- β-Ga2O3 (C2/m): ensemble Monte Carlo (on r2SCAN's valleys corrected by HSE06) mean electron velocity over the first 50 nm of travel (E = 20 kV/cm) 0.42 10⁷ cm/s, drift velocity of electrons in an electric field of 20 kV/cm 0.474 10⁷ cm/s
- Cd2GeS4 (I-4), bands: hse06, direction: fastest, kelvin: 300, field: 20, length: 50: ensemble Monte Carlo (on r2SCAN's valleys corrected by HSE06) mean electron velocity over the first 50 nm of travel (E = 20 kV/cm) 0.46 10⁷ cm/s, MC-simulated electron mobility μ<sub>n</sub> along the applied field 290 cm2/V·s